Calculated properties

compound & symmetry & method & remark & energy relative to the composition-weighted average of CaF2 and CdF2 in their Fm-3m forms [meV atom⁻¹] \\
\hline
CdCaF4 & P4/mmm, no. 123 & PET-OMat-S (machine-learned potential) & doubtful: the cell and its end members may not have kept one structure & 0.222 \\
Cd3CaF8 & Pm-3m, no. 221 & DFT-LDA & - & -6.497 \\